According to r2SCAN meta-GGA, In2Ga4PSb5 (Cm) has a V/N of 29.3 Å³ per atom.